Simulation summary

r²SCAN + Landauer transport gives the Σ19 (331)[1-10] symmetric tilt grain boundary in bcc Ta (remark: this method missed its lab check; may depend on the cell's size) a specific resistance of 0.816 fΩ m², a mean electron reflection probability of 58.3 % and a Landauer conductance per area of 0.7148 ×10¹⁵ S/m². r²SCAN + Landauer transport predicts that the bcc W(110) / 4 atomic planes of bcc Mo(110) / bcc W(110) junction (listed from the bottom up, strained by up to 0.4%, close-packed rows parallel) (remark: this method missed its lab check on sharp joins of pure metals; an idealized interface) has a specific resistance of 0.178 fΩ m², a mean electron reflection probability of 12.6 % and a Landauer conductance per area of 0.7057 ×10¹⁵ S/m². LAK + Landauer transport gives the CsCl-type RuSi(110) / 7 atomic planes of N-terminated rock-salt TiN(111) / CsCl-type RuSi(110) junction (listed from the bottom up, matched at 7:11:7 surface cells, strained by up to 2.6%, each crystal's close-packed rows turned from the last one's by 17° then 17°) (remark: the same calculation in r2SCAN missed its lab check on sharp joins of pure metals; an idealized interface) a specific resistance of 8.43 fΩ m², a mean electron reflection probability of 77.6 % and a Landauer conductance per area of 0.09202 ×10¹⁵ S/m². LAK + Landauer transport gives 15.8 O atoms per nm² between two hcp Ru(0001) crystals (written bottom/top, parallel close-packed rows) (remark: the same calculation in r2SCAN missed its lab check on sharp joins of pure metals; an idealized interface) a specific resistance of 0.835 fΩ m², a mean electron reflection probability of 58.8 % and a Landauer conductance per area of 0.7040 ×10¹⁵ S/m². r²SCAN + Landauer transport predicts that the Σ15 (5-12)[11-2] symmetric tilt grain boundary in bcc Mo (remark: this method missed its lab check) has a specific resistance of 0.911 fΩ m², a mean electron reflection probability of 52.6 % and a Landauer conductance per area of 0.5779 ×10¹⁵ S/m². LAK + Landauer transport gives the Σ75 (7-51)[11-2] symmetric tilt grain boundary in fcc Ag (remark: the same calculation in r2SCAN missed its lab check; a lower structure may exist) a specific resistance of 0.0609 fΩ m², a mean electron reflection probability of 5.20 % and a Landauer conductance per area of 0.8529 ×10¹⁵ S/m². LAK + Landauer transport gives the asymmetric 27.8° grain boundary (2 -8 7)/(-10 4 1) (Σ13) in CsCl-type IrAl (remark: the same calculation in r2SCAN missed its lab check on pure metals' clean boundaries; a form of nearly equal energy has another resistance; may not be converged) a specific resistance of 9.39 fΩ m², a mean electron reflection probability (incident from the (2 -8 7) grain) of 72.4 %, a mean electron reflection probability (incident from the (-10 4 1) grain) of 72.8 % and a Landauer conductance per area of 0.07733 ×10¹⁵ S/m². r²SCAN + Landauer transport gives the (338)[1-10] symmetric tilt grain boundary in C11b MoSi2 (remark: this method missed its lab check on pure metals' clean boundaries; sensitive to the cell, as the crystal has few channels; may not be converged) a specific resistance of 5.05 fΩ m², a mean electron reflection probability of 40.3 % and a Landauer conductance per area of 0.07976 ×10¹⁵ S/m².